DFT results

Compound  System  Theory  Superconducting temperature by Allen and Dynes's formula with spin-orbit coupling [K]  Allen–Dynes log-average phonon frequency (SOC included) [meV]
white tin (tin)  mu star: 0.09  PBEsol  4.5  7.8